Computed values

ordered Hf₀.₅Zr₀.₅O₂ (space group Pc, no. 7), Al substitutional on Zr adjacent to a Sc substitutional on Hf, polar orthorhombic phase, Hf and Zr in alternate (001) planes, charge -1, spin 1/2, about C1 symmetry, nucleus: Zr with 7 O at 2.03 to 2.31 Å, 4.72 Å from the atom with the most spin / DD-PBE0 on HSE06 geometries (remark: this charge is never the stable one) / e²qQ/h (⁹¹Zr) 23.8 MHz / N↑ − N↓ in the atom's Voronoi cell 0.001 electrons
monoclinic zirconia, C substitutional on O adjacent to a Sc substitutional on Zr, charge 0, spin 1/2, on the O site with 3 Zr at a mean 2.09 Å, about C1 symmetry, nucleus: Zr with 6 O at 2.11 to 2.29 Å and 1 C at 2.22 Å, 2.22 Å from the atom with the most spin / DD-PBE0 on HSE06 geometries (remark: this charge is never the stable one) / e²qQ/h (⁹¹Zr) -35.4 MHz / N↑ − N↓ in the atom's Voronoi cell 0.017 electrons